Computed values

| compound | space group | system | functional | remark | result |
|---|---|---|---|---|---|
| Pb₂SnS₃ | Immm, #71 | Imm2 before geometry optimization | HISS | doubtful: the cell's symmetry or starting geometry may have kept it from a lower structure | energy relative to the Immm phase 0.00 meV atom⁻¹ |
| Hg₄Zn₄Se₇Te | P3m1, #156 | - | vdW-DF3-opt1 | doubtful: it includes the strain energy of another functional's geometry | E_form -0.34 eV atom⁻¹ |
| Mo₄TiSTe₉ | Cm, #8 | - | PET-OMat-S (machine-learned potential) | doubtful: it includes the strain energy of another functional's geometry | E_form -0.37 eV atom⁻¹ |
| ZrGa₃ | I4/mmm, #139 | - | OFR2 | - | DOS near EF (about ±0.2 eV) 0.271 states/eV per atom; mean carrier speed at the Fermi energy 7.553 10⁵ m/s |